Simulation summary

compound; case; method; remark; result
hawleyite (CdS); Sn substituting for S; r2SCAN; -; "Bader charge of the Sn atom (defect charge +4) 1.00 e; Bader charge of the Sn atom (defect charge 0) -0.12 e; Bader charge of the Sn atom (defect charge -1) -0.23 e"
clean (110) facet of rutile-structured SnO2; "top Sn atom (originally bonded to 5 O) carrying 2 acnac (the surface has 2 H on its O atoms; acnac = 4-iminopent-2-en-2-olate), surface unit cell of 1.29 nm²"; r2SCAN+rVV10; "a state may be metastable; sensitive to the slab's thickness"; "Bader charge of the Sn atom 2.52 e; total Bader charge of the ligands -1.11 e; outward displacement of the Sn atom 1.14 Å; length of the Sn atom's shortest bond to the surface 2.12 Å; number of the Sn atom's remaining bonds to the surface 4"
SnF4(001); top Sn atom (originally bonded to 6 F) carrying 2 CH3 (the surface has 2 F fewer), 1.65 nm² cell; r2SCAN+rVV10; a state may be metastable; "Bader charge of the Sn atom 2.36 e; total Bader charge of the ligands -0.45 e; outward displacement of the Sn atom 0.28 Å; length of the Sn atom's shortest bond to the surface 2.04 Å; number of the Sn atom's remaining bonds to the surface 3"